DFT results

We ran HSE06 + one-dimensional multiphonon theory on N on the O site (N_O) in orthorhombic HfO2 (Pca21) (3-fold Hf-coordinated O site, mean distance 2.10 Å, total magnetic moment 0 μB for q = +3 and 1 μB for q = +2) (remark: it has rearranged away from the named sites; a lower electronic state was found; the carrier changes its orbital on the way; one vibration describes it poorly; such values missed their lab check badly, and real capture can be far faster) and found that its hole trapping cross-section at room temperature, direct multiphonon mechanism, trap charge +2 before capture is 8.8e-21 cm², its hole trapping cross-section at 150 K, direct multiphonon mechanism, trap charge +2 before capture is 1.1e-23 cm², its hole trapping cross-section at 450 K, direct multiphonon mechanism, trap charge +2 before capture is 1.9e-19 cm², its direct multiphonon rate coefficient for hole capture at room temperature into the defect with initial charge q = +2 is 5.5e-14 cm³/s and its local Arrhenius activation energy of the cross-section for capturing a hole at charge +2, near 300 K is 0.22 eV. When Sc on the Al site (Sc_Al) in α-Al2O3 (M_tot = 1 μ_B at q = +1, M_tot = 0 μ_B at q = 0) is calculated with DD-r2SCAN + one-dimensional multiphonon theory with HSE06 coupling (remark: from an extrapolated curve; such values missed their lab check badly, and real capture can be far faster), the hole trapping cross-section at room temperature, direct multiphonon mechanism, trap charge 0 before capture is 3.3e-15 cm². When interstitial C (C_i) in monoclinic ZrO2 (P21/c) (spin state with total moment 0 μB for defect charge +4 and 1 μB for defect charge +3, metastable form of the defect at charge +3) is calculated with HISS + one-dimensional multiphonon theory with HSE06 coupling (remark: one charge is never the lowest (negative U); the host also self-traps holes; the repulsion is overstated; such values missed their lab check badly, and real capture can be far faster), the hole trapping cross-section at room temperature, direct multiphonon mechanism, trap charge +3 before capture is 3.2e-24 cm². When Fe on Si's site in 4H-SiC (P63mc) (on the hexagonal site of Si, net spin 5 μB at charge -1 and 4 μB at charge -2) is calculated with HISS + one-dimensional multiphonon theory with HSE06 coupling (remark: such values missed their lab check badly, and real capture can be far faster), the electron capture cross section by direct multiphonon emission at room temperature for the defect in charge state -1 is 2e-19 cm². We ran HSE06 + one-dimensional multiphonon theory on Au on the Zn site (Au_Zn) in wurtzite ZnO (M_tot = 1 μ_B at q = 0, M_tot = 0 μ_B at q = -1) (remark: from an extrapolated curve; other routes probably dominate; depends on where the coupling is taken; such values missed their lab check badly, and real capture can be far faster) and found that its hole trapping cross-section at room temperature, direct multiphonon mechanism, trap charge -1 before capture is 2.9e-16 cm², its hole trapping cross-section at 150 K, direct multiphonon mechanism, trap charge -1 before capture is 1.2e-16 cm², its hole trapping cross-section at 450 K, direct multiphonon mechanism, trap charge -1 before capture is 7.6e-16 cm², its direct multiphonon rate coefficient for hole capture at room temperature into the defect with initial charge q = -1 is 2.6e-09 cm³/s and its local Arrhenius activation energy of the cross-section for capturing a hole at charge -1, near 300 K is 0.05 eV.